At the HSE06 hybrid DFT level, cubic niobium stannide (-2% equibiaxial strain in (110)) shows a calculated band gap of 0.00 eV. In the lab, unstrained Nb3Sn (A15, Pm-3n) shows a band gap of 0 eV (a metal, no gap).
At the r2SCAN meta-GGA level, OII-hafnium dioxide ([010] axis strained by +2%, remaining dimensions unchanged) shows an onset of strong absorption (10 per μm) of 5.590 eV, a reflectance at 589 nm of 15.80 %, a refractive index at 589 nm of 2.320, an extinction coefficient at 589 nm of 0.000, a refractive index at 193 nm of 3.292 and an extinction coefficient at 193 nm of 0.680. Experimentally, unstrained HfO2 (phase not stated) has a refractive index of 2.08 (at 600 nm, 298 K).
According to r2SCAN meta-GGA, Sr₄AuZn₃ (Pmm2, No. 25) (-3% biaxial strain in (001), no Poisson relaxation) has a density of states within about 0.2 eV of the Fermi level of 0.720 states/eV per atom and a mean in-plane stress, positive in tension of -2.415 GPa.
According to r2SCAN meta-GGA, Fe₃Co₃Ni (I4mm, No. 107) (-1.2% equibiaxial strain in (110)) has a magnetic moment of 2.06 μB per atom.